r²SCAN gives GaPt on amorphous Al2O3 (remark: a learned potential made the glass; this method failed a lab check: effective work function on HfO₂) an effective work function (EWF) of 4.330 eV.
r²SCAN predicts that a crystalline Ta3ZrN4 electrode on a-ZrO2, with 7 O/nm² at the interface (remark: a learned potential made the glass; this method failed its lab check) has an effective work function (EWF) of 4.380 eV.
r²SCAN predicts that a crystalline HfZr electrode on a-HfO2, with 4.5 O/nm² at the interface (remark: a learned potential made the glass; this method failed its lab check) has an effective work function (EWF) of 3.447 eV.
r²SCAN predicts that a crystalline Nb3Al electrode on a-Al2O3 (remark: a learned potential made the glass; this method failed its lab check) has an effective work function (EWF) of 3.872 eV.
r²SCAN gives a crystalline TiAlN2 electrode on a-HfSiO4, with 4.5 O/nm² at the interface (remark: a learned potential made the glass; this method failed its lab check) an effective work function (EWF) of 5.025 eV.
r²SCAN predicts that largely disordered LuW on amorphous Al2O3 (remark: a learned potential made the glass; this method failed its lab check) has an effective work function (EWF) of 3.547 eV.
r²SCAN predicts that a Sr3Si electrode on a-Al2O3 (remark: a learned potential made the glass; this method failed a lab check: effective work function on HfO₂) has an effective work function (EWF) of 3.340 eV.
r²SCAN predicts that a crystalline NbTiN2 electrode on a-ZrO2, with 2 O/nm² at the interface (remark: a learned potential made the glass; this method failed its lab check) has an effective work function (EWF) of 4.247 eV.
r²SCAN predicts that Ti3Mn on amorphous Al2O3 (remark: a learned potential made the glass; this method failed a lab check: effective work function on HfO₂) has an effective work function (EWF) of 3.696 eV.
r²SCAN gives a NbY electrode on a-SiO2 (remark: a learned potential made the glass) an effective work function (EWF) of 3.122 eV, a separated-electrode WF of 2.888 eV and an unrelaxed work of separation of 2.930 J m-2.
r²SCAN predicts that a crystalline PtRu electrode on a-Al2O3, with 2 O/nm² at the interface (remark: a learned potential made the glass; this method failed its lab check) has an effective work function (EWF) of 5.398 eV.
r²SCAN gives an AlCa electrode on a-HfO2 (remark: a learned potential made the glass; this method failed a lab check: effective work function on HfO₂) an effective work function (EWF) of 3.175 eV.